Computed values

MS-B86bl run on SrMgAg5 (space group I-4m2, No. 119), (100) surface plane, film 7.2 angstroms in thickness (remark: doubtful: it includes the strain energy of another functional's geometry) finished: surface energy γ = 0.81 J/m^2
HSE run on La2CoNiO6 (space group R-3, No. 148), (11-20) surface plane, film 5.4 angstroms in thickness (remark: doubtful) finished: ionization potential = 6.52 eV
r²SCAN+D3(BJ) run on TaW3S6Se2 (space group Pmm2, No. 25), bromine substitutional on selenium (Br_Se), site fraction 1/4 finished: DOS within ~0.4 eV of EF = 0.154 states/eV per atom
r²SCAN run on Ca3Rh (space group Pnma), (100) surface, 7.6 Å film finished: surface energy γ = 0.61 J/m^2
HSE run on Ti2MnIn (space group P4/mmm) finished: DOS within ~0.4 eV of EF = 0.360 states/eV per atom
r²SCAN run on Rh5CoAl4, (110) film, about 8 Å thick, with Ni for the outermost Al finished: magnetization M = 0.71 Bohr magnetons per atom
HSE run on 6H-perovskite Ba3CaRu2O9, neutral calcium interstitial (Ca_i), simulation box of 30 atoms (remark: not the ground state; doubtful: a missing or small moment may come from starting with too little spin, or none) finished: computed widest gap in the density of states around EF = 1.716 eV, computed energy gap between occupied and unoccupied states = 1.716 eV, total magnetic moment per cell = 6 Bohr magnetons, maximum site-projected spin moment = 1.477 Bohr magnetons
rev-vdW-DF2 run on Pd2Te3 (space group R-3, No. 148), neutral nitrogen at an interstitial site (N_i), 40-atom host supercell, Pd-rich regime (remark: doubtful: it includes the strain energy of another functional's geometry) finished: formation energy E_f = 2.93 eV
HSE run on Ba4GaGe7 (space group P-6m2, No. 187) finished: mean atomic volume = 28.0 A^3/atom
r²SCAN run on PbCdSnTe3 (space group Imm2), (100) surface, 4.4 Å film finished: ionization potential = 4.66 eV
PBEsol+D3(BJ) run on InAlTe2S (space group Cm, No. 8) finished: mean atomic volume = 27.1 A^3/atom
GGA-PBEsol run on HfTi2SiO8 (space group P2, No. 3), neutral vacant oxygen site (Va_O) (next to 1 Si and 2 Ti), 24-atom cell, chemical potentials of the pure elements finished: formation energy E_f = 5.88 eV
GGA-PBEsol run on AgCuAu2Sn2 (space group Immm, No. 71), (100) surface plane, film 6.0 angstroms in thickness finished: surface energy γ = 0.86 J/m^2
r²SCAN+D3(BJ) run on ordered InSe0.75S0.25 (space group Imm2, No. 44), arsenic substitutional on selenium (As_Se) (site 1 of 3), site fraction 1/12 finished: cell parameter a = 4.013 Å, b-axis lattice constant = 32.84 Å, lattice constant c = 6.950 Å, average distance from the dopant site to its 3 nearest neighbors = 2.575 Å, change in average atomic volume = -0.546 %
r²SCAN run on TaNbMoRh (space group F-43m), Au substituting for Rh, 1 in 8 finished: substitutional energy = 1.39 eV
HSE run on Sr2HfTe4 (space group Pbam, No. 55) finished: computed band gap Eg = 1.04 eV
r²SCAN run on LaPd4Ge2 (space group P42/mnm, No. 136) finished: mean atomic volume = 17.7 A^3/atom
MACE-MPA-0 (machine-learned potential) run on Ta2PtPd4 (space group C2/m, No. 12) finished: Voigt–Reuss–Hill shear modulus = 82.13 GPa, Hill Young's modulus EH = 218.7 GPa, Poisson's ratio νH in the Hill approximation = 0.332, longitudinal acoustic velocity (polycrystalline average) = 4.697 km s⁻¹, transverse sound velocity vt of the polycrystalline aggregate = 2.357 km s⁻¹, Debye temperature (elastic) = 313.9 K
PET-MAD-S 1.6 (machine-learned potential) run on K2NaNbSe4 (space group I-42m, No. 121) finished: mean atomic volume = 29.9 A^3/atom
GGA-PBEsol run on Na2PdZnO4 (space group P2/m, No. 10) finished: mean atomic volume = 10.9 A^3/atom
GGA-PBEsol run on YAlCO (space group R-3m, No. 166), (11-20) surface plane, film 6.9 angstroms in thickness finished: computed lowest direct band-gap energy E_dir = 1.389 eV
mBEEF run on Ga2AlB3As6 (space group P1, No. 1), tellurium substitutional on arsenic (Te_As) (site 5 of 6), site fraction 1/24 (remark: doubtful: it includes the strain energy of another functional's geometry) finished: substitutional energy = 1.80 eV
PET-OMAD-S (machine-learned potential) run on TaPd2 (space group Immm, No. 71), lead substitutional on tantalum (Pb_Ta), site fraction 1/9 finished: substitutional energy = 1.58 eV
HSE03 run on ordered Ga0.2Al0.8Sb (space group I-4m2, No. 119), (100) surface plane, film 8.7 angstroms in thickness finished: computed band gap Eg = 1.14 eV [expt.: Ga0.2Al0.8Sb (alloy, F-43m): band gap 1.49 eV (300 K, cast ingot, p-type 8.6e17 to 2.8e18 cm-3, optical)]